Calculated properties

| Compound | Space group | Case | Functional | Remark | Result | experiment |
|---|---|---|---|---|---|---|
| A15 Cr<sub>3</sub>Pt | Pm-3n, No. 223 | at p = 1.5 GPa | r²SCAN | - | lowest optical phonon at the zone centre (negative if imaginary) 82.49 cm⁻¹ | - |
| trigonal GaAl<sub>3</sub>As<sub>3</sub>Sb | P3m1, No. 156 | +1.2% (0001) biaxial strain | r²SCAN | - | lowest optical phonon at the zone centre (negative if imaginary) 47.98 cm⁻¹ | - |
| tetragonal magnesium iron oxide (MgFeO<sub>2</sub>) | P4/mmm, No. 123 | - | RPA@r2SCAN | doubtful: the run may have ended in a false, metastable or unconverged electronic or spin state | formation energy -2.19 eV/atom | - |
| cubic Ti-Ta-Cr compound TiTaCr<sub>4</sub> | F-43m, No. 216 | - | MACE-MPA-0 (machine-learned potential) | - | bulk modulus 194 GPa | - |
| tetragonal Nb-Rh-Hg compound NbRh<sub>2</sub>Hg | I4/mmm, No. 139 | +2% (001) biaxial strain | BEEF-vdW | - | density of states within about 0.2 eV of the Fermi level 0.466 states/eV per atom; mean Fermi velocity 4.719 10⁵ m/s; energy relative to the unstrained cell 6.635 meV/atom; mean in-plane stress, positive in tension 3.261 GPa | - |
| monoclinic Mg<sub>4</sub>ZnS<sub>3</sub>Se<sub>2</sub> | Cm, No. 8 | - | BLYP | - | energy of mixing from Zn5S3Se2 and Mg5S3Se2 in the Cm structure 6.920 meV/atom | - |
| orthorhombic hafnium carbide (Hf<sub>3</sub>C) | Immm, No. 71 | - | MS1 | - | density of states within about 0.2 eV of the Fermi level 0.795 states/eV per atom; mean Fermi velocity 3.093 10⁵ m/s | - |
| cubic cadmium(II) selenide (CdSe) | Fm-3m, No. 225 | +2% (001) biaxial strain | HSE12 | doubtful | theoretical smallest direct gap 2.060 eV | unstrained CdSe (P63mc): band gap = 1.75 eV (298 K) |
| trigonal HgMg<sub>3</sub>Se<sub>3</sub>Te | P3m1, No. 156 | -1.2% (11-20) biaxial strain | B3LYP+SOC | - | volume 29.2 Å³/atom | - |
| cubic tantalum ruthenium germanide (TaRu<sub>2</sub>Ge) | Fm-3m, No. 225 | - | optB88-vdW | - | density of states within about 0.2 eV of the Fermi level 1.423 states/eV per atom; mean Fermi velocity 1.926 10⁵ m/s | - |
| C49 titanium disilicide | Cmcm, No. 63 | - | HSE06 | - | density of states within about 0.2 eV of the Fermi level 0.200 states/eV per atom | - |
| orthorhombic Nb-Co-Pd compound NbCoPd | Imm2, No. 44 | - | GGA-PBEsol | - | lowest optical phonon at the zone centre (negative if imaginary) 146.4 cm⁻¹ | - |
| tetragonal magnesium indium nitride (Mg<sub>3</sub>InN<sub>3</sub>) | P4/mmm, No. 123 | - | GGA-PBEsol | - | elastic constant C33 251.5 GPa; elastic constant C44 41.54 GPa; Poisson's ratio (Hill average) 0.290; longitudinal speed of sound in a polycrystal 6.336 km/s; transverse speed of sound in a polycrystal 3.446 km/s; elastic Debye temperature 493.7 K | - |
| orthorhombic Hf-Nb-Cr-In compound Hf<sub>6</sub>Nb<sub>2</sub>CrIn<sub>3</sub> | Cmmm, No. 65 | - | GGA-PBEsol | - | volume 19.7 Å³/atom | - |
| rhombohedral silver gallium ditelluride (AgGaTe<sub>2</sub>) | R-3m, No. 166 | - | PET-MAD-S 1.6 (machine-learned potential) | - | formation energy -0.18 eV/atom | AgGaTe2 (I-42d): formation enthalpy = -140.2 kJ/mol |
| SO2 | Aea2 | - | PET-OMAD-S+D3(BJ) (machine-learned potential) | - | lowest optical phonon at the zone centre (negative if imaginary) 47.95 cm⁻¹ | - |
| rhombohedral Sr-Pt-Cu compound Sr<sub>2</sub>PtCu | R3m, No. 160 | - | LDA | - | volume 29.8 Å³/atom | - |
| trigonal SrGaPO | P3m1, No. 156 | - | TASK | - | mean electron effective mass 0.30 m_e | - |
| HfPt2In | P4/mmm | - | GGA-PBEsol | - | theoretical band gap 0.00 eV | - |
| monoclinic cadmium mercury zinc selenide (Cd<sub>2</sub>HgZnSe<sub>4</sub>) | Cm, No. 8 | -1.6% (001) biaxial strain | HSE06 | - | theoretical smallest direct gap 1.090 eV; energy relative to the unstrained cell 2.984 meV/atom; mean in-plane stress, positive in tension -1.090 GPa | - |
| rhombohedral Sn<sub>6</sub>Si<sub>3</sub>Ge | R3m, No. 160 | under uniaxial strain of +1% in the [11-20] direction | GGA-PBEsol | - | volume 28.9 Å³/atom | - |
| TiMo3S2Se6 | P3m1 | -1.5% biaxial strain in the (0001) plane | r2SCAN+D3(BJ) | - | volume 19.6 Å³/atom | - |
| Ni4SnSiO8 | F-43m | - | AM05+SOC | - | largest spin moment on one atom 1.527 μB; largest orbital moment on one atom, in size 0.162 μB | - |
| monoclinic Hf-Mn-Fe-Al compound HfMnFe<sub>6</sub>Al<sub>4</sub> | C2/m, No. 12 | - | GGA-PBEsol | doubtful | net magnetic moment 0.34 μB/atom | - |
| tetragonal VGeS<sub>4</sub> | I4<sub>1</sub>md, No. 109 | - | HSE12s | - | theoretical band gap 0.00 eV | - |
| monoclinic YHOSe | P2<sub>1</sub>/m, No. 11 | -3% (001) biaxial strain | MACE-MPA-0+D3(BJ) (machine-learned potential) | without LO-TO splitting | highest zone-center phonon frequency 3337 cm-1 | - |
| V2Cu3Ir3 | P-6m2 | - | GGA-PBEsol | - | formation energy -0.21 eV/atom | - |
| LaPt3Al2 | P6/mmm | +2.25% shear strain between [0001] and [11-20] | HSE06 | - | density of states within about 0.2 eV of the Fermi level 0.297 states/eV per atom; energy relative to the unstrained cell 2.161 meV/atom; shear stress 1.695 GPa | - |
| tetragonal Cu-Au-Sn compound CuAuSn | I4/mmm, No. 139 | under uniaxial strain of +4.5% in the [110] direction | r²SCAN | - | lattice constant a 4.192 Å; lattice constant c 12.57 Å; density 11.42 g/cm³; mean distance to the nearest neighbour 2.683 Å; shortest distance from Au to its first shell of neighbours 2.654 Å; longest distance from Au to its first shell of neighbours 3.058 Å | - |
| rhombohedral sodium strontium tin chloride (Na<sub>2</sub>SrSnCl<sub>6</sub>) | R3, No. 146 | - | r²SCAN | - | hole mass (harmonic mean over directions) 4.281 m_e | - |
| monoclinic Ti<sub>3</sub>CN<sub>2</sub> | Cm, No. 8 | - | HSE06 | doubtful: it includes the strain energy of another functional's geometry | formation energy -1.06 eV/atom | - |
| rhombohedral vanadium aluminium carbide (V<sub>2</sub>AlC) | R3m, No. 160 | - | r²SCAN | - | density of states within about 0.2 eV of the Fermi level 0.528 states/eV per atom; mean Fermi velocity 3.322 10⁵ m/s; Drude plasma energy (mean over directions) 4.186 eV; Drude plasma energy (in the basal plane) 4.879 eV; Drude plasma energy (along c) 2.225 eV; resistivity times mean free path, ρλ (mean over directions) 10.99 10⁻¹⁶ Ω m² | - |